Task: estimate the r2SCAN meta-GGA result for VTaO5 (P-1).
Answer: V–neighbour distance averaged over the 6 closest atoms 1.905 Å